Computed values

GGA-PBEsol gives the band of the Si-O stretch of OH bonded to Hf and Si (2 modes per cell) at the reacting site after the step O-H* + HfCl4 → O-HfCl3* + HCl on α-quartz SiO2(10-10) with 7.6 vicinal silanols per nm² (1.3 nm² cell) (remark: the product may have lower forms) a mean bond distance of the stretching bonds of 1.649 Å.
rev-vdW-DF2 predicts that the band of the Si-N stretch of NH2 bonded to Si (mixed with the motion of the slab's own bonds; 6 modes per cell) at the reacting site before the step N-H* + HfCl4 → N-HfCl3* + HCl on β-Si$_3$N$_4$(10$\bar{1}$0) surface terminated with 4.5 NH$_2$ and 4.5 NH per nm² (1.3 nm² surface cell) has a mean bond distance of the stretching bonds of 1.742 Å.
rev-vdW-DF2 predicts that the band of the W-C stretch of C bonded to O and W (mixed with the skeletal bend at C bonded to O and W; 2 modes per cell) at the reacting site after the step W(CO)6 → W(CO)5* + CO* on pristine Mo(110) slab (1.1 nm² surface cell) (remark: the product may have lower forms) has a mean bond distance of the stretching bonds of 2.044 Å.
r2SCAN+rVV10 predicts that the band of the C-C stretch of CH bonded to two C (mixed with the bend of CH bonded to two C; the 2nd highest in wavenumber of 4 such; one mode per cell) at the reacting site after the step Si-H* + SiPh(OMe)3 → Si-SiPh(OMe)2* + MeOH on Si(100)-(2×1), with one H on each dimer atom (1.2 nm² cell) (remark: the product may have lower forms) has a mean bond distance of the stretching bonds of 1.393 Å, a longitudinal interatomic force constant (Cartesian IFC) of the bond of 31.8 eV/Å² and a contribution of the assigned motion to the band of 72 %.